{"compound": "Al₄CO₄", "space_group": "Cmc2₁, orthorhombic", "system": "-2% uniaxial strain parallel to [010]", "method": "HSE", "calculated min. direct gap [eV]": 5.344}
{"compound": "YBi₃O₄Se₂", "space_group": "Amm2, orthorhombic", "system": "(001)-plane biaxial strain: +1%, cell clamped out of plane", "method": "HSE12s", "calculated min. direct gap [eV]": 2.569}
{"compound": "tantalum iridium silicide TaIrSi", "space_group": "F4̄3m, cubic", "system": "biaxially strained by -1.5% in the (001) plane", "method": "DD-r2SCANH", "calculated min. direct gap [eV]": 1.873}
{"compound": "HfPtS₃Se", "space_group": "Cm, monoclinic", "method": "rVV10", "remark": "doubtful: it relaxed to a cell whose proportions differ from the given one's by over 8%", "calculated min. direct gap [eV]": 1.065}
{"compound": "Al₅P₂AsN₂", "space_group": "I4̄m2, tetragonal", "method": "HSE", "calculated min. direct gap [eV]": 2.489}
{"compound": "ZnCd₄SSe₄", "space_group": "Imm2, orthorhombic", "method": "DD-RSH-CAM", "calculated min. direct gap [eV]": 2.057}
{"compound": "Cs₃TeO₄F", "space_group": "P4̄3m, cubic", "method": "DD-RSH-CAM", "calculated min. direct gap [eV]": 8.227}
{"compound": "ScInN2", "space_group": "P3m1", "system": "-1.5% uniaxial strain along [1-100]", "method": "MS-B86bl", "calculated min. direct gap [eV]": 1.357}